Simulation summary

crystal	space group	system	method	result
Nb4TaTi3Si4	C2/m, monoclinic	-	GGA-PBEsol	DOS near EF (about ±0.4 eV) 0.610 states/eV per atom; arithmetic mean of the Voigt and Reuss shear moduli 83.99 GPa; E_VRH 218.3 GPa; largest normal-mode wavenumber at the simulation cell's Brillouin-zone center 422.7 cm-1; Poisson's ratio (Voigt–Reuss–Hill average) 0.300; longitudinal acoustic velocity (polycrystalline average) 6.406 km/s
W4Si3Ge5	Imm2, orthorhombic	at p = 10 GPa	r2SCAN+SOC	DOS near EF (about ±0.4 eV) 0.157 states/eV per atom
Zr2TaNbGe2	Immm, orthorhombic	-	GGA-PBEsol	DOS near EF (about ±0.4 eV) 0.509 states/eV per atom
Pt2Pd2Ag	C2/m, monoclinic	-	GAM	DOS near EF (about ±0.4 eV) 1.568 states/eV per atom